First-principles data

the reaction SiIN(C(CH3)(NCH(CH3)2))(CH(CH3)2)* → SiN(C(CH3)(NCH(CH3)2))(CH(CH3)2)* + I* on Si-terminated CoSi2(111) by r²SCAN+rVV10//rev-vdW-DF2 (remark: the same calculation in rev-vdW-DF2 missed its lab check) => forward activation barrier from the adsorbed reactant 0.82 eV
S in place of one Co atom in the top plane of the ferromagnetic Co(0001) surface by RPBE on rescaled rev-vdW-DF2 geometries (remark: the same calculation in rev-vdW-DF2 missed its lab check on pure metals) => substitution energy with S referenced to gas-phase H2S minus H2 and Co to ferromagnetic bulk Co -0.60 eV, segregation energy E_seg with respect to the same type of site at a depth of 4.0 Å (negative if this site is favoured) -1.76 eV
the aqueous cleavage of the Ge-Sn bond of GeH2(OH)-SnH3 (a cluster model of GeSn) by HF2⁻, 3 further explicit waters, etchant at 1 mol/L, direct path with no adduct by ωB97M-V/SMD//B3LYP-D4 (remark: this method missed its lab check) => gas-phase electronic energy term in the Gibbs free energy barrier ΔG‡ at 25 °C -49.1 kJ mol⁻¹, continuum solvation component of the Gibbs free energy barrier at 25 °C 97.7 kJ mol⁻¹, vibrational zero-point term in the activation Gibbs energy at T = 25 °C 2.4 kJ mol⁻¹, thermal enthalpy part of the Gibbs energy barrier at 25 °C -1.5 kJ mol⁻¹, ΔG‡ − ΔH‡ at 25 °C (entropic term, −TΔS‡) 56.0 kJ mol⁻¹
H2O* → OH* + H* on O-precovered, Al-terminated RuAl(100) (20.5 O/nm²), surface cell area 1.07 nm² by optB88-vdW//rev-vdW-DF2 (remark: the same calculation in rev-vdW-DF2 missed its lab check on clean surfaces' barriers; the surface itself rearranges; the layer has a lower arrangement that the search missed; the barrier may be too high, as the path starts above the reactants' lowest state; the layer rearranges into a higher form than its reference, and a lower one may exist; may include a further rebuilding of the surface) => forward activation barrier from the adsorbed reactant 2.06 eV